formula, symmetry, theory, remark, energy of mixing from Na2PtH4 and Li2PtH4 in the I4/mmm structure [meV/atom]
NaLiPtH₄, "I-4m2, no. 119", PW91, doubtful: it includes the strain energy of another functional's geometry, 22.82